[PBEsol ΔSCF on r²SCAN+rVV10 geometries] pristine β-Si3N4(0001), N atom (bonded to 2 C and Zr) of intact adsorbed Zr(NEtMe)4, coverage 0.67 × 10¹⁴ cm⁻² (remark: its lab check passed, but had no case like this; the surface is metastable, as it has a lower form; partly dissociated, with a bond stretched by over 18%): core-level N 1s binding energy (from the vacuum level of the adsorbate-free surface, calibrated to one measured line) = 403.51 eV, core-level N 1s binding-energy shift (relative to the substrate's own line) = 0.69 eV